{"compound": "Au3PdSr3", "space_group": "#12", "method": "DFT (r2SCAN)", "worst-axis resistivity scaling figure of merit ρ_0 × λ [×10⁻¹⁶ Ω m²]": 36.7}
{"compound": "Al2ZnPt3", "space_group": "#123", "method": "DFT (r2SCAN)", "worst-axis resistivity scaling figure of merit ρ_0 × λ [×10⁻¹⁶ Ω m²]": 13.7}